Simulation summary

formula; symmetry; case; method; remark; result
Nb2Sn2S7Se; P3m1; neutral S-on-Sn antisite (site 2 of 2), 36-atom cell; r2SCAN; -; electronic DOS in a window of about ±0.4 eV centered on the Fermi energy 0.329 states/eV per atom
fluorite americium dioxide; -; P at the O position (PO), sublattice concentration 1/16; r2SCAN; doubtful; "electronic DOS in a window of about ±0.4 eV centered on the Fermi energy 0.667 states/eV per atom; degree of spin polarisation around E_F 96.34 %"
CrTi2ZrN4; R3m; (11-20) surface, 4.6 Å film; r2SCAN; doubtful; γ_surf 2.8 J/m²
1T-hafnium disulphide; P-3m1; Zn at the Hf position (ZnHf), sublattice concentration 1/9; rVV10; doubtful: the moment doesn't fit the electron count, so bands are partly filled on this k-mesh; "total spin magnetic moment of the cell 0.889 μB; highest spin magnetic moment among all atomic sites 0.106 μB"
ScTe; P4/nmm; (110) surface, 14.1 Å film; BEEF-vdW; doubtful: it includes the strain energy of another functional's geometry; γ_surf 0.4 J/m²
wolframite-type gallium tantalate(010) surface; P2/c; 16.7 Å thick film; r²SCAN+rVV10; -; γ_surf 1.7 J/m²
tetragonal ZnMg2CaN; P4/mmm; -; PET-MAD-S 1.6 (machine-learned potential); -; elastic Debye temperature θ_D 488.0 K
orthorhombic LaScO3; Pnma; Hf substituting for Sc, 1 in 8; vdW-DF-cx; doubtful: it includes the strain energy of another functional's geometry; substitution energy 1.8 eV
tetragonal MoZrO4(110) surface; I41/amd; 8.8 Å thick film; HSE06; -; γ_surf 1.6 J/m²
tetragonal Cu4Mg2Ca(100) surface; I4/mmm; 6.6 Å thick film; HSE06; doubtful; electronic DOS in a window of about ±0.2 eV centered on the Fermi energy 0.419 states/eV per atom
trigonal SrH2S2; P-3m1; -; HSEsol; -; calculated E_g 4.6 eV
hexagonal VZr3C2; P63/mmc; -; r2SCAN; not the ground state; "electronic DOS in a window of about ±0.4 eV centered on the Fermi energy 0.671 states/eV per atom; degree of spin polarisation around E_F -3.89 %; highest spin magnetic moment among all atomic sites 1.933 μB"
Pt2GeSi2; P21/m; (010) surface, 5.4 Å film; TM; -; electronic DOS in a window of about ±0.2 eV centered on the Fermi energy 0.384 states/eV per atom
Mn2Co2SiGe; P-6m2; (11-20) surface, 4.0 Å film; HSE06; -; calculated E_g 0.0 eV
hexagonal Al3PdY3Si2(10-10) surface; P-62m; 17.8 Å thick film; LDA; -; calculated E_g 0.0 eV
orthorhombic MgCaS2(001) surface; Cmcm; 16.4 Å thick film; SG4; -; electron affinity 1.9 eV
tetragonal CaCs2F4(001) surface; I4/mmm; 7.4 Å thick film; r2SCAN; doubtful; calculated E_g 6.1 eV
chalcopyrite zinc tin arsenide; -; Se at the As position (SeAs), sublattice concentration 1/16; MACE-MPA-0 (machine-learned potential); -; substitution energy -0.3 eV
tetragonal La2AsSb(110) surface; P4/mmm; 9.4 Å thick film; r2SCAN; -; "mean nearest-neighbor separation 3.109 Å; z_max − z_min of the slab's atomic positions 6.641 Å; shortest interatomic distance d_min 2.999 Å"
Mn2CoAl; F-43m; Pb substituting for Al, 1 in 8; r²SCAN+rVV10; doubtful: the run may have ended in a false, metastable or unconverged electronic or spin state; "total spin magnetic moment of the cell 65 μB; highest spin magnetic moment among all atomic sites 3.682 μB"
monoclinic wolframite scandium niobate; -; Li at the Sc position (LiSc), sublattice concentration 1/8; r²SCAN+rVV10; -; substitution energy 9.5 eV
trigonal W3TaSe5Te3; P3m1; -; r²SCAN+rVV10; -; "cell parameter a 3.424 Å; c lattice constant 26.95 Å"
rhombohedral GdBaO3; R-3c; neutral Gd vacancy defect (VGd), supercell size: 30 atoms, reference: pure elements; PBEsol; -; energy of formation 13.3 eV
tetragonal Al3FeMn2(110) surface; P4/mmm; 4.0 Å thick film; PBEsol+SOC; -; "electronic DOS in a window of about ±0.2 eV centered on the Fermi energy 0.737 states/eV per atom; highest spin magnetic moment among all atomic sites 2.890 μB; largest single-atom μ_orb (magnitude) 0.047 μB"
monoclinic Sn3AuSb(001) surface; P21/c; 5.9 Å thick film; HSE06; doubtful: it includes the strain energy of another functional's geometry; γ_surf 0.3 J/m²
rhombohedral MoHf4C5; R-3m; neutral C self-interstitial (C_i), supercell size: 30 atoms, reference: pure elements; vdW-DF; doubtful: it includes the strain energy of another functional's geometry; energy of formation 4.9 eV
monoclinic ZnHgSSe; Pm; -; PET-MAD-S 1.6 (machine-learned potential); -; lowest optical phonon frequency at Γ (imaginary shown as negative) 15.69 cm^-1
orthorhombic Ni3CoZr4; Pmm2; Hf at the Zr position (HfZr) (next to 4 Co and 3 Ni), sublattice concentration 1/16; r2SCAN; -; substitution energy -0.1 eV
MgNi4P2; P42/mnm; -; HSE06; doubtful: it relaxed to a cell whose proportions differ from the given one's by over 8%; electronic DOS in a window of about ±0.4 eV centered on the Fermi energy 0.387 states/eV per atom
tetragonal AuPd2; I4/mmm; Cd at the Au position (CdAu), sublattice concentration 1/9; HSEsol; -; electronic DOS in a window of about ±0.4 eV centered on the Fermi energy 0.653 states/eV per atom
tetragonal Bi5GaBa2; I4mm; neutral Ga vacancy defect (VGa), 32-atom supercell; HSE06; -; electronic DOS in a window of about ±0.4 eV centered on the Fermi energy 0.457 states/eV per atom
orthorhombic Co7Rh3(110) surface; Amm2; 7.8 Å thick film; HISS; -; "electronic DOS in a window of about ±0.2 eV centered on the Fermi energy 0.226 states/eV per atom; degree of spin polarisation around E_F 7.52 %; highest spin magnetic moment among all atomic sites 2.321 μB"